Simulation summary

DFT (LDA) run on Ge3Si (P-3m1), -1% biaxial strain in the (11-20) plane finished: strain perpendicular to the (11-20) plane = 0.536 %
DFT-r2SCAN run on HfW₂MoN₄ (#164), biaxially strained by +2.4% in the (11-20) plane finished: strain perpendicular to the (11-20) plane = -1.628 %
DFT-PBE run on LiZnC₁₂ (#191), biaxially strained by -0.8% in the (11-20) plane finished: strain perpendicular to the (11-20) plane = 0.137 %
DFT-PBEsol run on Ge3Si3N8 (P3), +3% biaxial strain in the (11-20) plane finished: strain perpendicular to the (11-20) plane = -2.135 %
PBE+D3(BJ) run on In₃GaSe₄ (#156), biaxially strained by -1% in the (11-20) plane finished: strain perpendicular to the (11-20) plane = 0.528 %
DFT (LDA) run on AgInAsI (R3m), -3% biaxial strain in the (11-20) plane finished: strain perpendicular to the (11-20) plane = 3.025 %
DFT-PBE run on α-quartz germania, biaxially strained by +1.5% in the (11-20) plane finished: strain perpendicular to the (11-20) plane = -1.119 %
DFT-PBEsol run on Ti₄InAlN₂ (#187), biaxially strained by +1.2% in the (11-20) plane finished: strain perpendicular to the (11-20) plane = -0.626 %